With PBE0-D3(BJ), we obtain for the gas-phase reaction AlHF2 → AlHF + F a d(Al-F) to the leaving ligand in the reactant of 1.639 angstrom, a total Mayer-Wiberg bond order to the leaving ligand of 0.66, a relaxed force constant of the bond that breaks of 479 N/m, a QTAIM charge of the leaving ligand in the reactant of -0.87 e and a vertical electronic dissociation energy (unrelaxed fragments) of 642 kJ/mol.
Calculations on the second intermediate in the aqueous cleavage of the Si-Si bond of Si(SiH3)2(OH)-SiH3 (a cluster model of silicon) by HF2⁻ (3 further explicit waters, etchant at 1 mol/L, associative path; at this point: with the bond broken and a new group on the center) with B3LYP-D4/C-PCM yield a distance between the central Si and the leaving Si of 3.955 angstrom, a new-bond length d(Si–F) of 1.652 angstrom and an angle θ between the newly formed bond and the bond to the leaving group (LG) of 177 degrees.
With rev-vdW-DF2//r2SCAN+rVV10, we obtain for ZrCl4 adsorbed on Si0.5Ge0.5(100), with OH on each dimer's Si and H on its Ge, on alternate sides of the row (coverage 0.82 per nm², intact) (remark: not checked against measurements; one random arrangement of the alloy) an E<sub>ads</sub> (negative for stable adsorption) of -1.06 eV.
Calculations on H interstitial in amorphous In-Ga-Zn-O (In:Ga:Zn = 2:1:1) (E<sub>F</sub> = E<sub>CBM</sub>, μ = ½E(H<sub>2</sub>)) with HSE06 hybrid DFT (remark: a learned potential made the glass; not checked against measurements) yield a site-to-site variation (standard deviation) of ΔH<sub>f</sub> for the defect with charge +1 of 0.24 eV and an intersite standard deviation of the energy of formation at charge -1 (hydride centres only at charge -1) of 0.24 eV.